DFT results

Within HSE06, a triclinic C12H10Dy2O16(1-10) slab (P-1, no. 2) (terminated by HO over H and H, from the bulk band edges) (remark: 4f levels left out) is found to have an ionization energy of 8.15 eV.
a stannite copper manganese tin selenide(001) slab (terminated by half a plane of Cu over 2 Se, pattern: 1 of 2 that end so, from the bulk band edges) was studied in r2SCAN, where its ionization energy equals 4.93 eV.
a monoclinic Ba2TaN3(001) slab (C2/c, no. 15) (terminated by N over Ba, from the bulk band edges) was studied in HSE06, where its ionization energy equals 4.37 eV.
Within r²SCAN+U, a tetragonal Mg7NiO8(001) slab (P4/mmm, no. 123) (terminated by Mg2O2 over Mg2O2 and Mg2O2, from the bulk band edges) is found to have an ionization energy of 5.04 eV.